Computed values

CoLaP (space group I41md, tetragonal) by PBEsol (remark: without LO-TO splitting) => highest zone-center phonon 324 cm-1
Al4NP3 (space group Amm2, orthorhombic), at 12 GPa by r²SCAN => lowest optical phonon at the zone centre (negative if imaginary) 83.46 cm⁻¹
B19 PtV (space group Pmma, orthorhombic) by r2SCAN+SOC => density of states within about 0.2 eV of the Fermi level 0.947 states/eV per atom
Pb2SnCdSe4 (space group Pm), on the lattice of Pb2SnZnSe4 by WC => computed band gap 0.9 eV
Cs2MgPbTe4 (space group I-42m) by HSE06 (remark: without LO-TO splitting) => highest zone-center phonon 238 cm-1
gallium(II) sulfide (space group C2/m, monoclinic) by r2SCAN+D3(BJ) (remark: without LO-TO splitting) => highest zone-center phonon 377 cm-1 [experiment: GaS (β, P63/mmc): highest zone-centre phonon = 359.9 cm⁻¹ (298 K, A1g mode, Raman)]
MoHg3N4 (space group Pmn21, orthorhombic) by PET-OMat-S (machine-learned potential) (remark: without LO-TO splitting) => highest zone-center phonon 787 cm-1
AlYCO (space group R-3m, rhombohedral) by PBEsol => volume 13 Å³/atom
Cd3STe2 (space group Cm) by HSE06 => computed band gap 1.0 eV
Y2AgSn (space group Fm-3m) by LDA => bulk modulus 81 GPa
IrTi2Mg (space group Fm-3m, cubic) by PBEsol => elastic constant C44 53.98 GPa, Drude plasma energy (mean over directions) 2.969 eV, resistivity times mean free path, ρλ (mean over directions) 14.09 10⁻¹⁶ Ω m², Poisson's ratio (Hill average) 0.373, longitudinal speed of sound in a polycrystal 5.087 km/s, transverse speed of sound in a polycrystal 2.289 km/s
NaGaO2 (space group I-42d), -2% biaxial strain in the (100) plane by RS-DDH => computed smallest direct gap 6.017 eV
Cu3Au-type Ni3Pt by LDA => volume 11 Å³/atom
Pt2Te (space group P63/mmc) by rev-vdW-DF2 => computed band gap 0.0 eV
FeGaN8 (space group P-1, triclinic) by r²SCAN => mean distance from Ga to its 6 nearest neighbours 2.050 Å
Sc3ZnC (space group Pm-3m) by r²SCAN => lattice constant a 4.494 Å, density 3.882 g/cm³, mean distance to the nearest neighbour 2.433 Å
W4S3Se5 (space group P3m1, trigonal), -2.4% biaxial strain in the (0001) plane by r²SCAN => computed band gap 0.7 eV
Cd4SnTe5 (space group R-3m) by r²SCAN => volume 29 Å³/atom
WScBaNaO6 (space group F-43m, cubic) by r²SCAN (remark: doubtful) => hole mass (harmonic mean over directions) 1.560 m_e
TiWN (space group P2/m, monoclinic) by r²SCAN => mean distance from the Ti site to its 3 nearest neighbours 2.069 Å
HfZr4 (space group Immm), -2% biaxial strain in the (010) plane by PET-MAD-S 1.6 (machine-learned potential) => energy relative to the unstrained cell 9.882 meV/atom, mean in-plane stress, positive in tension -3.541 GPa
B2 GaCo (space group Pm-3m, cubic), +1% uniaxial strain along [001] by LDA (remark: without LO-TO splitting) => highest zone-center phonon 251 cm-1
InCd2AgS4 (space group I-42m, tetragonal) by HLE16 => mean electronic relative permittivity 4.529, long-wavelength refractive index (mean over directions) 2.128
SnLi2Na2O4 (space group C2/m, monoclinic), -1.5% uniaxial strain along [100] by PBEsol => volume 12 Å³/atom